First-principles data

formula & symmetry & system & theory & remark & result \\
\hline
4H-SiC & P63mc, #186 & beryllium-titanium pair (Be_Si–Ti_Si), Si_h–Si_k site pair, M(q = -1) = 1 μ_B, M(q = -2) = 0 μ_B & r2SCAN & - & offset ΔQ of the potential energy curve minima for charge states -1 and -2 0.97 amu^½ Å; maximum displacement of any atom between the q = -1 and q = -2 geometries 0.20 angstrom \\
beta-Ga2O3 & C2/m, #12 & zirconium-vacancy pair (Zr_Ga–V_O), 6 O around the Ga site (mean 2.00 Å) and 3 Ga around the O site (mean 1.87 Å), M = 1 μ_B for charge +2, 0 μ_B for charge +1, charge +2 in its metastable form & r2SCAN & one charge is never the lowest (negative U); the pair isn't bound at some charges & offset ΔQ of the potential energy curve minima for charge states +2 and +1 3.63 amu^½ Å; maximum displacement of any atom between the q = +2 and q = +1 geometries 0.27 angstrom \\